InGaSb₂ (112) (P4̄m2) [zincblende (110)] with a GaSe (0001) (P6₃/mmc) overlayer / r2SCAN+rVV10 with HSE06 band edges / band offset VBM(GaSe) − VBM(InGaSb₂) -0.879 eV / band offset CBM(GaSe) − CBM(InGaSb₂) 0.802 eV
Ti (0001) (P6₃/mmc) on top of SrF₂ (111) (Fm3̄m) / r2SCAN+rVV10 / shortest film–substrate distance 2.13 Å / interfacial dipole 2.69 eV